Simulation summary

Compound  Case  Theory  Remark  D_0 [eV]
gas-phase dissociation 1-C4H8 → C2H5 + C2H3  parent molecule: 1-butene  B2GP-PLYP-D3(BJ)//ωB97X-D3(BJ)  not checked against measurements  4.17
gas-phase CaBr homolysis to Ca and Br  -  PBE0-D3(BJ)//ωB97X-D3(BJ)  not checked against measurements  3.70